Compound & Space group & System & Functional & Remark & Surface energy σ [J/m²] \\
\hline
orthorhombic trihafnium tetranitride(001) slab & Cmcm & another cut & r2SCAN & may be polar & 1.9 \\